{"compound": "Hf2TiSe6", "space_group": "P-3m1", "system": "on the lattice of Hf2ZrSe6", "method": "HSE06", "calculated band gap [eV]": 0.63}
{"compound": "LiFeBO3", "space_group": "Cc, monoclinic", "method": "r2SCAN", "magnetic moment [μB per atom]": 0.67}
{"compound": "gold monobromide (AuBr)", "space_group": "P42/ncm, tetragonal", "system": "[100] axis strained uniaxially by -0.75%", "method": "PBE+D3(BJ)", "energy relative to the unstrained cell [meV/atom]": 0.071, "uniaxial stress, positive in tension [GPa]": -0.139}
{"compound": "BiSbSe3", "space_group": "R3m, rhombohedral", "system": "biaxial ε_∥ = +0.5%, (0001) plane", "method": "PBE+D3(BJ)", "energy relative to the unstrained cell [meV/atom]": 0.365, "mean in-plane stress, positive in tension [GPa]": 0.428}
{"compound": "InGaSSe", "space_group": "P-6m2", "system": "+2% biaxial strain in the (0001) plane", "method": "PBE+D3(BJ)", "lattice constant a [Å]": 3.881, "lattice constant c [Å]": 15.80, "density [g/cm³]": 4.763, "mean distance to the nearest neighbour [Å]": 2.529, "shortest distance from In to its first shell of neighbours [Å]": 2.627, "longest distance from In to its first shell of neighbours [Å]": 2.783}
{"compound": "Li2CdSiSe4", "space_group": "I-4, tetragonal", "method": "r2SCAN", "volume [Å³ per atom]": 24.3}
{"compound": "SnSb2Te4", "system": "2D form, under an in-plane biaxial strain of -0.8%", "method": "r2SCAN", "electron affinity [eV]": 4.11}
{"compound": "NaTiSSe", "space_group": "Pmm2, orthorhombic", "system": "+3% biaxial strain parallel to (001), zero out-of-plane strain", "method": "HSE06", "largest spin moment on one atom [μB]": 0.967}